Simulation summary

Si in place of one Ti atom 5.1 Å below the Si/Ti-terminated Ti5Si3(0001) surface, Si relaxes off the site by rev-vdW-DF2 => height of Si above the clean surface's top atoms -4.27 Å, displacement of Si from the lattice site 1.47 Å, distance from Si to the nearest Ti 2.51 Å, distance from Si to the nearest Si 2.62 Å, Bader charge of Si -0.91 e, largest displacement of a host atom 0.35 Å
tetragonal (P42/nmc) ZrO2 with Si on 6.25% of the cation sites, stress-free, one quasi-random Zr30Si2O64 cell by r2SCAN (remark: not checked against measurements; the tetragonal cell is distorted, and is tetragonal only on average) => mean optical permittivity 4.95
gaseous Hf(NH2)(NMe2)3, name: amidotris(dimethylamido)hafnium by binary-encounter-Bethe (BEB) theory on Hartree-Fock orbitals with an ωB97M-V threshold (remark: not checked against measurements; Hartree-Fock's electronic state may differ from DFT's) => total electron-impact ionization cross section at 8 eV 0.0759 Å², total electron-impact ionization cross section at 10 eV 0.744 Å², total electron-impact ionization cross section at 12 eV 1.92 Å², total electron-impact ionization cross section at 15 eV 4.48 Å², total electron-impact ionization cross section at 20 eV 10.7 Å², total electron-impact ionization cross section at 30 eV 20.2 Å²
CaGe (calcium germanide) (Cmcm), r²SCAN geometry, c < a < b setting by r2SCAN + Boltzmann transport with a constant mean free path (remark: this method missed its lab check; the mean Hall coefficient's sign depends on the scattering that is assumed; the bands' parts of the mean Hall coefficient nearly cancel, so unequal scattering could change even its sign; so anisotropic that a polycrystal's value can lie far from the mean) => ordinary weak-field Hall coefficient at 295 K (negative if electron-like) (field along a) -12.1 ×10⁻¹⁰ m³/C, ordinary weak-field Hall coefficient at 295 K (negative if electron-like) (field along b) 5.48 ×10⁻¹⁰ m³/C, ordinary weak-field Hall coefficient at 295 K (negative if electron-like) (field along c) -3.12 ×10⁻¹⁰ m³/C, ordinary weak-field Hall coefficient at 295 K (negative if electron-like) (averaged over directions) -3.25 ×10⁻¹⁰ m³/C
amorphous In-Ga oxide (In:Ga = 3:1), Ga atom (with a share of the trapped electrons; neighbours O at 1.82, 1.88 and 2.00 Å; H at 1.55 Å; nearest metal Ga at 2.76 Å; 1.55 Å from the defect) at an O vacancy holding one H (charge -1; as H on metal; the missing O was bonded to 1 In and 2 Ga; nearest metals Ga at 1.7 Å, Ga at 1.9 Å, In at 2.0 Å, In at 3.2 Å and Ga at 3.2 Å) by LAK on r2SCAN geometries (remark: such values missed their lab check; a learned potential made the glass; it may ionize in a larger cell; metals trap two of the electrons, and in HSE06 such forms are almost never as stable as charge +1) => quadrupole coupling C_Q of ⁷¹Ga -32.4 MHz, field-gradient asymmetry η 0.71
aqueous cleavage of the Si-As bond of Si(OH)3-AsH2 (a cluster model of arsenic-doped silicon) by OH⁻, microsolvated by 3 extra waters, 1 mol/L etchant, associative route by ωB97M-V/C-PCM//B3LYP-D4 (remark: this method missed its lab check) => Gibbs energy barrier at 25 °C (largest rise from the reactants or any minimum reached first) 57.3 kJ/mol, log10 of the Eyring rate per bond in s⁻¹ (25 °C, 1 mol/L of etchant) 2.8
Ru adatom on free-standing 1L 1H-MoSe2 with a MoSe6 nanopore (one Mo and all six Se bonded to it absent), adatom at its binding site by r2SCAN+rVV10 => Bader charge of Ru -0.12 e, Hirshfeld moment of Ru 0.00 μB, net spin moment 0 μB, shortest Ru-Se distance 2.44 Å, shortest Ru-Mo distance 2.56 Å
InGaZnO4 (amorphous, low density, 5.53 g/cm³), O atom (bonded to 2 In and 1 Zn at 2.03 to 2.07 Å), pristine, quenched model 4 by HSE06 on r2SCAN geometries (remark: such values missed their lab check; a learned potential made the glass) => quadrupole coupling C_Q of ¹⁷O 5.25 MHz
monoclinic hafnium oxide, iron dopant on a hafnium site, charge +2, spin 3, about C1 symmetry, nucleus: O with 1 Fe at 1.80 Å and 2 Hf at 2.16 to 2.18 Å, 1.8 Å from the atom with the most spin by HSE06 (remark: a lower, rearranged state exists) => isotropic ¹⁷O hyperfine coupling a -5.16 MHz, axial ¹⁷O hyperfine coupling b (A∥ = a + 2b) -3.51 MHz, quadrupole coupling eQVzz/h of ¹⁷O -5.10 MHz, field-gradient asymmetry η 0.23, net spin on the atom (in its Voronoi cell) 0.131 electrons, net s spin on the atom (in its PAW sphere) 0.004 electrons
bond scission of adsorbed MoHI3 that gives MoI3* and H* on molybdenum (110) by harmonic transition-state theory on optB88-vdW//rev-vdW-DF2 (remark: the same calculation in rev-vdW-DF2 missed its lab check on barriers; a bond is so stretched that an adsorbate may be little more than its pieces) => log10 of the backward rate constant in s⁻¹ (300 °C, per site at unit coverages) 9.5
a-InGaO (In:Ga = 2:1), O atom (bonded to 3 In and 1 Ga; 3.75 Å from the defect) at interstitial H (charge +1; as a hydroxyl; nearest metals Ga at 2.4 Å, In at 2.7 Å, Ga at 2.8 Å, Ga at 3.0 Å and In at 3.2 Å) by r2SCAN (remark: not checked against measurements; a learned potential made the glass; without the cell's charged background, about 0.2 eV higher per unit of positive charge; with the core hole its sign may differ) => initial-state O 1s binding-energy shift (relative to its element's mean in the defect-free film) 0.22 eV, initial-state O 1s binding-energy shift (relative to the same atom without the defect) 0.11 eV
gas-phase reaction MoOCl4 + cyclo[OSiH2OSiH2OSiH2OSiH2] → MoO(OSiH2OSiH2OSiH2OSiH2Cl)Cl3, second reactant: a molecular model of a siloxane ring of four Si; surface modeled: silica by transition-state theory with Eckart tunneling on ωB97M-V//ωB97X-D3(BJ) (remark: not checked against measurements) => log10 of the reaction probability per collision (100 °C, high-pressure limit) -14.9, log10 of the reaction probability per collision (200 °C, high-pressure limit) -13.2, log10 of the reaction probability per collision (300 °C, high-pressure limit) -12.0, log10 of the reaction probability per collision (400 °C, high-pressure limit) -11.1